Calculated properties

When gamma2-Mn₅Al₈ (space group R3m) is calculated with PBEsol+DMFT, the highest long-lived on-site d-electron moment in the paramagnetic (PM) phase is 2.320 μ_B and the highest instantaneous on-site magnetic moment of the d electrons is 2.855 μ_B.
We ran PBEsol+DMFT on the neutral point defect V_Sb (8-fold site) in CaMnSb₂ (space group P4/nmm) (32 atoms per supercell) (remark: not the ground state) and found that its highest long-lived on-site d-electron moment in the paramagnetic (PM) phase is 3.913 μ_B and its highest instantaneous on-site magnetic moment of the d electrons is 3.997 μ_B.
When the point defect Ga_Si (site 2 of 2) in CaZrMn₄Si₄ (space group P4/mmm) (1 out of 16) is calculated with PBEsol+DMFT, the highest long-lived on-site d-electron moment in the paramagnetic (PM) phase is 2.071 μ_B and the highest instantaneous on-site magnetic moment of the d electrons is 2.669 μ_B.
When a neutral Ca-on-Cs antisite in Cs2CaMnF6 (space group Fm-3m) (30-atom cell) is calculated with PBEsol+DMFT, the highest long-lived on-site d-electron moment in the paramagnetic (PM) phase is 4.925 μ_B and the highest instantaneous on-site magnetic moment of the d electrons is 4.932 μ_B.
We ran PBEsol+DMFT on the (010) surface of honeycomb layered Na₃SbCo₂O₆ (9.1 Å thin film) and found that its highest long-lived on-site d-electron moment in the paramagnetic (PM) phase is 2.881 μ_B and its highest instantaneous on-site magnetic moment of the d electrons is 2.902 μ_B.
We ran PBEsol+DMFT on MnPtSe4 (space group C2/m) (remark: not the ground state) and found that its highest long-lived on-site d-electron moment in the paramagnetic (PM) phase is 3.530 μ_B and its highest instantaneous on-site magnetic moment of the d electrons is 3.727 μ_B.
We ran PBEsol+DMFT on TiAuAl (space group I4mm) and found that its highest long-lived on-site d-electron moment in the paramagnetic (PM) phase is 0.216 μ_B, its highest instantaneous on-site magnetic moment of the d electrons is 1.662 μ_B and its quasiparticle mass enhancement factor m*/mb is 1.217.
When the neutral point defect Caᵢ in CaPdO₃ (space group P6₃22) (30 atoms per supercell) is calculated with PBEsol+DMFT, the highest long-lived on-site d-electron moment in the paramagnetic (PM) phase is 0.521 μ_B and the highest instantaneous on-site magnetic moment of the d electrons is 1.151 μ_B.